Computed values

derived from a search for surface states (r²SCAN) gives Al3AgAs2Te2 in #115 a semilocal E_g(surface)/E_g(bulk) of 100 %.
derived from a search for surface states (r²SCAN) predicts that Sc2Ba2O5 in #46 has a semilocal E_g(surface)/E_g(bulk) of 74 %.
derived from a search for surface states (r²SCAN) gives BaPbB2O6 in #148 (remark: may differ on a face or cut of like energy) a semilocal E_g(surface)/E_g(bulk) of 71 %.
derived from a search for surface states (r²SCAN) predicts that beta-HfMo2O8 in C2/c (remark: may differ on a face or cut of like energy) has a semilocal E_g(surface)/E_g(bulk) of 78 %.
derived from a search for surface states (r²SCAN) predicts that Ga2SiTe in #122 has a semilocal E_g(surface)/E_g(bulk) of 75 %.
derived from a search for surface states (r²SCAN) predicts that CuPrSrSe3 in #62 (remark: may differ on a face or cut of like energy; 4f levels left out) has a semilocal E_g(surface)/E_g(bulk) of 36 %.
derived from a search for surface states (r²SCAN+rVV10) gives Zn3TeS2 in #9 (remark: may differ on a face or cut of like energy) a semilocal E_g(surface)/E_g(bulk) of 100 %.
derived from a search for surface states (r²SCAN) predicts that GaAlP2 in P-4m2 (remark: may differ on a face or cut of like energy) has a semilocal E_g(surface)/E_g(bulk) of 76 %.
derived from a search for surface states (r²SCAN) gives PtAsP in P213 a semilocal E_g(surface)/E_g(bulk) of 16 %.
derived from a search for surface states (r²SCAN) gives α-SrSiO3 a semilocal E_g(surface)/E_g(bulk) of 85 %.
derived from a search for surface states (r²SCAN+rVV10) gives ordered Mg0.2Cd0.8Te in #119 (remark: may differ on a face or cut of like energy) a semilocal E_g(surface)/E_g(bulk) of 99 %.
derived from a search for surface states (r²SCAN+rVV10) predicts that MgAg2SiTe4 in #121 has a semilocal E_g(surface)/E_g(bulk) of 100 %.